Within r2SCAN-L, cubic TiTcCoSn in #216 is found to have a density of electronic states g(E) within roughly 0.2 eV on either side of the Fermi level of 0.221 states/eV per atom and a mean Fermi velocity ⟨vF⟩ of 1.685 10⁵ m/s. Within TPSS, tetragonal Sc2GeSe in #123 is found to have an atomic volume of 21 Å3/atom.